Within GGA-PBEsol, Mo substituting for Ti (next to 4 C and 2 N) in ordered Hf0.5Ti1.5CN (P4/mmm, No. 123) (1 in 12) is found to have a substitutional energy of 2.07 eV.
The neutral H interstitial in TiV2Cr (P4/mmm, No. 123) (32-atom cell) was studied in r²SCAN, where its electronic DOS in a window of about ±0.4 eV centered on the Fermi energy equals 1.289 states/eV per atom.
Within r2SCAN+D3(BJ)-ATM, a neutral Mo-site vacancy (site 2 of 2) in ordered W0.5Mo0.5S1.5Se0.5 (Imm2, No. 44) (24-atom cell) (remark: doubtful: the moment doesn't fit the electron count, so bands are partly filled on this k-mesh) is found to have a total magnetic moment per cell of 2.718 μB and a largest atomic spin magnetic moment of 0.254 μB.
A neutral Ti-on-Ta antisite defect in Ti6TaAlC4 (P-6m2, No. 187) (48-atom cell) was studied in OFR2, where its electronic DOS in a window of about ±0.4 eV centered on the Fermi energy equals 0.473 states/eV per atom.
Within GGA-PBEsol, a (11-20) film of LiCeCu2P2 (about 8 Å thick, with Lu for the outermost Ce) is found to have an E_vac − E_F of 3.75 eV.
Within mBEEF, the (100) surface plane of RbAgHgTe2 (C2/m, No. 12) (20.6 Å film) is found to have an ionization energy of 4.15 eV.
Within MACE-MPA-0 (machine-learned potential), Ge substituting for In in thortveitite-type In2Si2O7 (1 in 6) is found to have a substitutional energy of 1.00 eV.
Sr3Hf3HO8 (I4/mcm, No. 140) (middle pair) was studied in LDA (remark: doubtful: the cell's symmetry or starting geometry may have kept it from a lower structure), where its computed max. energy gap near E_F equals 3.420 eV and its computed ε(lowest unoccupied) − ε(highest occupied) equals 0.000 eV.
Within GGA-PBEsol, a neutral Fe vacancy (next to 3 Fe, 8 Ni and 1 Pd) in Fe4PdNi5 (Pmmm) (40-atom cell) is found to have an electronic DOS in a window of about ±0.4 eV centered on the Fermi energy of 0.934 states/eV per atom, a spin polarisation near the Fermi level of -38.91 %, a total magnetic moment per cell of 53.48 μB and a largest atomic spin magnetic moment of 2.849 μB.
In2Te3 (P-3m1) was studied in r2SCAN+D3(BJ), where its a equals 4.255 Å, its c equals 10.05 Å, its theoretical density equals 6.453 g/cm^3, its ⟨d_NN⟩ equals 2.927 Å and its average distance from In to its 6 nearest neighbors equals 3.010 Å. When In2Te3 (α, sphalerite, F-43m) is measured, the density is 5.79 g/cm³.
Within HSE, La2Co3PtAs4 (P-4m2, No. 115) is found to have an electronic DOS in a window of about ±0.4 eV centered on the Fermi energy of 0.303 states/eV per atom, a spin polarisation near the Fermi level of -5.29 % and a largest atomic spin magnetic moment of 1.913 μB.
Sb substituting for Cr in CrAl3 (I4/mmm) (1 in 8) was studied in r²SCAN, where its electronic DOS in a window of about ±0.4 eV centered on the Fermi energy equals 0.315 states/eV per atom, its spin polarisation near the Fermi level equals -3.40 %, its total magnetic moment per cell equals 3.396 μB and its largest atomic spin magnetic moment equals 3.059 μB.
FeCoNi3 (R3m, No. 160) was studied in LDA, where its electronic DOS in a window of about ±0.2 eV centered on the Fermi energy equals 1.087 states/eV per atom, its spin polarisation near the Fermi level equals -60.37 % and its largest atomic spin magnetic moment equals 2.326 μB.
Cd substituting for Zn in La3Pt4Zn4 (C2/m, No. 12) (1 in 12) was studied in HSE, where its substitutional energy equals 0.35 eV.
stannite Cu2ZnGeS4 (I-42m, No. 121) was studied in DD-RSH-CAM, where its computed max. energy gap near E_F equals 2.095 eV and its computed ε(lowest unoccupied) − ε(highest occupied) equals 2.095 eV. Measurements on it find a band gap of 2.25 eV (stannite, 300 K, direct).
Within PET-OMat-S (machine-learned potential), a neutral Mg-on-Pd antisite defect (12-fold site) in MgPd5Ga (P4/mmm, No. 123) (28-atom cell, from the pure elements) is found to have a formation energy E_f of -1.15 eV.